Calculated properties

Q: What does r2SCAN+rVV10 give for a shorted capacitor of tetragonal (P4mm) PbZr0.5Ti0.5O3 (001) between Ag(001) electrodes (17 cation planes thick, ending in PbO, ordered alloy, fcc Ag strained to fit the film, single domain, at the interface that the polarization points away from) (remark: not checked against measurements; an interface reacted)?
A: The areal density of contacts from the film's O to the electrode's Ag is 12.6 per nm², the shortest length of contacts from the film's O to the electrode's Ag is 2.43 Å, the mean length of contacts from the film's O to the electrode's Ag is 2.43 Å, the areal density of contacts from the film's Pb to the electrode's Ag is 25.2 per nm², the shortest length of contacts from the film's Pb to the electrode's Ag is 3.21 Å and the mean length of contacts from the film's Pb to the electrode's Ag is 3.21 Å.